Task: estimate the HSE result for N vacancy in the vicinity of the a-Si3N4/a-Al2O3 interface (interface 2, depth 1.8 Å into a-Si3N4, 3 silicon neighbors) (remark: one site in one model; this method missed its lab check).
Answer: ε_vert(0→-1) − E_VBM(a-Si3N4) 3.77 eV, lattice relaxation energy following the vertical 0 → -1 transition 0.85 eV, ε_vert(-1→0) − E_VBM(a-Si3N4) 1.81 eV, lattice relaxation energy following the vertical -1 → 0 transition 1.11 eV and offset ΔQ of the potential energy minima in the configuration coordinate diagram, 0/-1 2.4 amu^½ Å

Task: estimate the r²SCAN result for S substituting for Si at the coincidence interface of tetragonal MoSi2(110) with Si-terminated 3C-SiC(111) (solute occupying an Si site 1.0 Å from the interface plane, one per 0.71 nm², surface cells matched 4:9, rotated by 0.1°, SiC strained -2% and -2.3%) (remark: not checked against measurements; an idealized interface, with no sites tried inside the SiC).
Answer: energy change on moving the solute from a substitutional site in bulk MoSi2 to the segregation site -1.84 eV